First-principles data

Within HSE06, As5 Ga8 P3 [Cm] is found to have a calculated largest spacing between adjacent energy levels near the Fermi level of 1.857 eV and a calculated energy separation between the highest filled and lowest empty states of 1.857 eV.
A freestanding sheet of Br3 Li1 Sn1 [Cmc21] (2 monolayers) was studied in r2SCAN+rVV10, where its EA equals 3.5 eV.
Al8 Fe1 Mn1 Pd4 [P2/m] was studied in LAK, where its magnetization M equals 0.3 μB per atom.
Within MACE-MPA-0+D3(BJ) (machine-learned potential), neutral O_{i} in As1 Br6 Cd1 Tl1 [P312] (27-atom cell, μ_i = μ_i(pure element)) is found to have a formation energy of -0.1 eV.
Within PBEsol, neutral Te_{Zn} (site 2 of 7) in S6 Te1 Zn7 [R3m] (supercell of 42 atoms) (remark: doubtful) is found to have a cell spin magnetic moment of 0.162 μB and a largest local spin magnetic moment μ_spin of 0.041 μB.
Within HISS, the (100) surface of MoNi8 [I4/mmm] (7.4 Å film) (remark: doubtful: it includes the strain energy of another functional's geometry) is found to have a surface energy σ of 0.2 J/m2.
Within r2SCAN, Co4 Mn1 Pd1(110) [P2/m] (6.6 Å thin film) is found to have a surface energy σ of 2.1 J/m2.
Within r2SCAN, neutral Li_{i} in O6 Ru1 Sc1 Sr2 [R-3] (supercell of 30 atoms) (remark: not the ground state) is found to have a cell spin magnetic moment of 8 μB and a largest local spin magnetic moment μ_spin of 1.624 μB.